First-principles data

rev-vdW-DF2 gives the reaction Ru(CH2CHCH2)2(cod)(g) + 39 O3(g) → Ru(s) + 14 CO2(g) + 39 O2(g) + 11 H2O(g) (cod: 1,5-cyclooctadiene) (remark: this method missed its lab check, putting depositions too far uphill) an electronic reaction energy of -132.61 eV, a reaction free energy with each gas at 1 bar (200 °C) of -149.00 eV, a reaction free energy with each gas at 1 bar (300 °C) of -152.55 eV and a reaction free energy with each gas at 1 bar (400 °C) of -156.01 eV. RPBE//rev-vdW-DF2 predicts that the reaction Rh(hfac)(CO)2(g) + 4 O3(g) + 1/2 H2(g) → Rh(s) + CF3CHO(g) + CF2O(g) + 2 CO2(g) + 2 CO(g) + 4 O2(g) + HF(g) (hfac: hexafluoroacetylacetonate) (remark: this method missed its lab check, putting depositions too far uphill) has an electronic reaction energy of -13.11 eV, a reaction free energy with each gas at 1 bar (200 °C) of -17.29 eV, a reaction free energy with each gas at 1 bar (300 °C) of -18.14 eV and a reaction free energy with each gas at 1 bar (400 °C) of -18.97 eV. r2SCAN+rVV10//rev-vdW-DF2 predicts that the reaction MoOCl4(g) + CO(g) → Mo(s) + CO2(g) + 2 Cl2(g) (remark: this method missed its lab check, putting depositions too far uphill) has an electronic reaction energy of 3.79 eV, a reaction free energy with each gas at 1 bar (200 °C) of 3.31 eV, a reaction free energy with each gas at 1 bar (300 °C) of 3.21 eV and a reaction free energy with each gas at 1 bar (400 °C) of 3.11 eV.